formula, symmetry, theory, remark, BSE absorption cross-section at the first F K-edge peak [Mb]
GaPO3ClF, P3, the Bethe-Salpeter equation for an X-ray absorption spectrum (on r2SCAN's bands), -, 1.54
alpha-NF3, Pnma, the Bethe-Salpeter equation for an X-ray absorption spectrum (on r2SCAN's bands), -, 4.80
NbSbF10, P-1, the Bethe-Salpeter equation for an X-ray absorption spectrum (on r2SCAN's bands), at one of F's 10 sites, 1.75
OF2, Aea2, the Bethe-Salpeter equation for an X-ray absorption spectrum (on r2SCAN's bands), -, 5.32
NOF3, R3m, the Bethe-Salpeter equation for an X-ray absorption spectrum (on r2SCAN's bands), -, 4.41